[EAM (force field)] Co3Ni4Cu3 (P3m1): volume = 11.3 Å³ per atom